First-principles data

Crystal; Symmetry; Method; Remark; Result; measured
Be2Cd3Te5; I-4m2; r2SCAN meta-GGA; -; "frequency of the lowest Γ-point optical mode (negative values denote imaginary frequencies) 29.80 cm-1; orientationally averaged electronic relative permittivity ε_r,∞ 7.346; isotropically averaged refractive index n(λ → ∞) 2.710"; -
cubic Fe3O4; #227; DFT-LDA; doubtful: it includes the strain energy of another functional's geometry; E_form -1.49 eV per atom; formation enthalpy = -1118.4 kJ/mol (magnetite, 298.15 K)